Calculated properties

Compound & Space group & Case & Theory & Remark & Result \\
\hline
B2 ruthenium aluminide & - & neutral N interstitial, Al-rich environment, 32 atoms per supercell & MACE-MPA-0 (machine-learned potential) & - & formation energy E$_{f}$ 0.60 eV \\
Ta3V3B4 & P2/m & N substituting for B (site 1 of 2), 25% N & DFT-PBEsol & doubtful: the average over energy may be far from the value at the Fermi level itself, and can even change the other way & D(E) averaged from about 0.4 eV below to about 0.4 eV above E$_{F}$ 0.388 states/eV per atom \\
zirconium nitride & P6$_{3}$/mmc & P substitutional on N, doped with 12.5% phosphorus & DFT-r2SCAN & - & D(E) averaged from about 0.4 eV below to about 0.4 eV above E$_{F}$ 0.269 states/eV per atom \\
As$_{2}$Ga$_{3}$Sb & P3m1 & (11$\bar{2}$0) surface plane, 8.4 Å thick film & DFT-PBEsol & - & ionization potential (IP) 4.82 eV \\